Computed values

| crystal | system | functional | lower bound on the transition state's imaginary frequency [cm-1] |
|---|---|---|---|
| α-cristobalite SiO2(101) with 4.9 single silanols per nm² | etch step (*O)2Si(OH)2 + H2O(g) + H2O(g) → (*O)Si(OH)3 + *OH + H2O(g) (H2O breaking the Si-O back bond, with a second H2O as the proton's relay; once the site has reacted with 1 H2O), 1.63 nm² cell | r²SCAN+rVV10 | 245 |